First-principles data

| Compound | Symmetry | Method | States at Fermi level with spin-orbit coupling [per eV per atom] |
|---|---|---|---|
| Au3MgBa2Ge4 | P-4m2 | r2SCAN | 0.37 |